Computed values

Calculations on copper cadmium germanium selenide [I-4] (lattice parameters set to Cu2ZnGeSe4 values) with SCAN yield a calculated direct band gap of 0.238 eV. When unstrained Cu2CdGeSe4 (α, stannite type, I-42m) is measured, the band gap is 1.29 eV.
With LDA, we obtain for Cd2Zn3Se5 [I-4m2] a calculated direct band gap of 0.746 eV.
Calculations on 2H-silicon carbide (+4.5% [11-20]/[1-100] shear strain) with GFN1-xTB (tight binding) yield a calculated direct band gap of 4.082 eV. As measured, unstrained SiC (cubic, F-43m) has a smallest direct gap of 6.0 eV (300 K).
With r²SCAN+D3(BJ), we obtain for seleninyl fluoride [P21/m] (P = 4 GPa) a calculated direct band gap of 4.196 eV.
Calculations on Ca2Cd2AsS2Cl [Imm2] (lattice parameters set to Ca2Mg2AsS2Cl values) with WC yield a calculated direct band gap of 0.824 eV.
With HSE06, we obtain for Rb2PtS2 [Immm] a calculated direct band gap of 3.040 eV.
Calculations on In2Al2PAs3 [P-4m2] (under biaxial strain of +1% in the (110) plane) with PBEsol yield a calculated direct band gap of 0.720 eV.
Calculations on Hf3PtS3Se5 [P3m1] (+1% biaxial strain in the (0001) plane) with HISS+SOC yield a calculated direct band gap of 1.864 eV.
Calculations on bismuthinite (bismuth sulfide) (under biaxial strain of +1.5% in the (100) plane) with HSE06+D3(BJ) yield a calculated direct band gap of 1.910 eV, an energy difference ΔE with respect to the unstrained lattice of 3.318 meV atom⁻¹ and a mean in-plane normal stress in the tension-positive convention of 1.440 GPa. Measurements on Bi2S3 (Pnma) find a smallest direct gap of 1.7 eV (electrodeposited film).
Calculations on InGaAlP3 [P3m1] ((0001)-plane biaxial strain: +1.5%, cell clamped out of plane) with HSE06 yield a calculated direct band gap of 1.838 eV.
With PBEsol, we obtain for MgHg3S4 [P3m1] (remark: doubtful: the gap is so narrow that the bands may be crossed or inverted) a calculated direct band gap of 0.075 eV.
Calculations on ZnInAsSe [R3m] with DD-RSH-CAM yield a calculated direct band gap of 1.123 eV.